Simulation summary

formula, space group, case, functional, remark, result
NbMoB4, P6/mmm, "neutral Nb vacancy, 24-atom cell, from the pure elements", MACE-MPA-0 (machine-learned potential), -, E_form 2.96 eV
SiGe7, P-43m, "P_{Ge} defect (next to 4 Ge), 1-in-56 replacement", r2SCAN, -, theoretical energy separation between the highest filled and lowest empty states 0.000 eV
Ga3Al3As5Sb, P3m1, "neutral As_{Sb} defect, 48-atom host supercell", r2SCAN, -, mean radial shift ⟨Δr⟩ of the defect's first neighbours (negative if inward) -0.120 angstrom; largest displacement of a host atom 0.142 angstrom
NaLiNb2O6, R3, "neutral V_{Nb} defect (site 2 of 2), 40-atom host supercell", PBEsol, -, mean radial shift ⟨Δr⟩ of the defect's first neighbours (negative if inward) -0.220 angstrom; largest displacement of a host atom 0.848 angstrom
AgGa2, P4/mmm, "neutral H_{i} defect, 24-atom host supercell", RPBE, -, density of states within about 0.4 eV of the Fermi energy 0.313 states/eV per atom
Ba2SrSi6, P-3m1, -, PBEsol, -, lattice constant a 4.013 angstrom; unit cell dimension c 15.41 angstrom; D_calc 4.102 g/cm3; mean nearest-neighbour distance 2.679 angstrom; shortest interatomic distance 2.409 angstrom
SnSSe, I41md, "In_{Sn} defect, 1-in-8 replacement", AM05, doubtful: it includes the strain energy of another functional's geometry, energy of substitution 0.59 eV
B1 lead telluride, -, "Al_{Pb} defect, 1-in-16 replacement", LDA, doubtful, energy of substitution 0.71 eV
RuIn3(001) surface, P42/mnm, d_slab = 10.9 Å, PBEsol, -, theoretical energy gap 0.00 eV
TiTaC2, R-3m, "S substituting for C, 25% S", PBEsol, -, density of states within about 0.4 eV of the Fermi energy 0.556 states/eV per atom
HfW, Pm-3m, "(110) surface, 14.0 Å film", LDA, doubtful: it includes the strain energy of another functional's geometry, specific surface energy 2.39 J/m^2
antimony telluride, R-3m, "neutral V_{Te} defect (6-fold site), supercell size: 35 atoms, chemical potential limit: Te-rich", r2SCAN+D4, doubtful: it includes the strain energy of another functional's geometry, E_form 1.84 eV